Calculated properties

Compound & Symmetry & System & Functional & Remark & Result \\
\hline
low quartz (SiO₂) & - & interstitial Ag (Agᵢ), net spin 1 μB at charge +2 and 0 μB at charge +1 & r²SCAN & one charge would lose its carrier to a band; from an extrapolated curve; such values missed their lab check & ΔE_rel at q = +2, initial geometry q = +1 0.79 eV; mean number of phonons emitted (Huang–Rhys factor) on relaxing in charge state +2 from the charge +1 geometry 21 \\
m-HfO₂ & - & interstitial Mo (Moᵢ), net spin 2 μB at charge +4 and 1 μB at charge +3 & HSE & the spin is unsure; an unsure charge correction; such values missed their lab check & ΔE_rel at q = +4, initial geometry q = +3 0.84 eV; mean number of phonons emitted (Huang–Rhys factor) on relaxing in charge state +4 from the charge +3 geometry 19; ħω_eff, charge state q = +4, along the +4/+3 configuration coordinate 36 meV; ΔE_rel at q = +3, initial geometry q = +4 0.85 eV; mean number of phonons emitted (Huang–Rhys factor) on relaxing in charge state +3 from the charge +4 geometry 19; ħω_eff, charge state q = +3, along the +4/+3 configuration coordinate 36 meV \\
β-Si₃N₄ & - & As-for-Si substitution (As_{Si}), net spin 1 μB at charge 0 and 0 μB at charge -1, in a metastable form at charge -1 & DD-r2SCAN & one charge is never the lowest (negative U); such values missed their lab check & ΔE_rel at q = 0, initial geometry q = -1 1.49 eV; ΔE_rel at q = -1, initial geometry q = 0 1.37 eV \\
CuAu-I ordered InGaAs2 & P-4m2 & In on As's site, net spin 1 μB at charge +1 and 0 μB at charge 0 & r²SCAN & from an extrapolated curve; such values missed their lab check & ΔE_rel at q = +1, initial geometry q = 0 0.14 eV; mean number of phonons emitted (Huang–Rhys factor) on relaxing in charge state +1 from the charge 0 geometry 16 \\
zinc-blende SiGe & - & interstitial B (Bᵢ), an ordered alloy, net spin 1 μB at charge 0 and 0 μB at charge -1, in a metastable form at charge -1 & DD-r2SCAN & one charge is never the lowest (negative U); a lower electronic state was found; such values missed their lab check & ΔE_rel at q = 0, initial geometry q = -1 0.26 eV; mean number of phonons emitted (Huang–Rhys factor) on relaxing in charge state 0 from the charge -1 geometry 24; ħω_eff, charge state q = 0, along the 0/-1 configuration coordinate 11 meV; ΔE_rel at q = -1, initial geometry q = 0 0.27 eV; mean number of phonons emitted (Huang–Rhys factor) on relaxing in charge state -1 from the charge 0 geometry 18; ħω_eff, charge state q = -1, along the 0/-1 configuration coordinate 15 meV \\
wurtzite GaN & P63mc & Ga on N's site, net spin 2 μB at charge 0 and 1 μB at charge -1 & r²SCAN & such values missed their lab check & ΔE_rel at q = 0, initial geometry q = -1 0.49 eV; mean number of phonons emitted (Huang–Rhys factor) on relaxing in charge state 0 from the charge -1 geometry 13; ħω_eff, charge state q = 0, along the 0/-1 configuration coordinate 31 meV; ΔE_rel at q = -1, initial geometry q = 0 0.48 eV; mean number of phonons emitted (Huang–Rhys factor) on relaxing in charge state -1 from the charge 0 geometry 12; ħω_eff, charge state q = -1, along the 0/-1 configuration coordinate 31 meV \\
4H-SiC & P63mc & interstitial H, net spin 0 μB at charge +1 and 1 μB at charge 0 & DD-r2SCAN & one charge is never the lowest (negative U); such values missed their lab check & ΔE_rel at q = +1, initial geometry q = 0 2.64 eV \\
diamond cubic Si & Fd-3m, #227 & Au–Te defect pair (Au_{Si}–Te_{Si}), net spin 1 μB at charge 0 and 0 μB at charge -1 & HISS & such values missed their lab check & ΔE_rel at q = 0, initial geometry q = -1 0.17 eV; mean number of phonons emitted (Huang–Rhys factor) on relaxing in charge state 0 from the charge -1 geometry 10; ħω_eff, charge state q = 0, along the 0/-1 configuration coordinate 16 meV; ΔE_rel at q = -1, initial geometry q = 0 0.15 eV; mean number of phonons emitted (Huang–Rhys factor) on relaxing in charge state -1 from the charge 0 geometry 9.6; ħω_eff, charge state q = -1, along the 0/-1 configuration coordinate 16 meV \\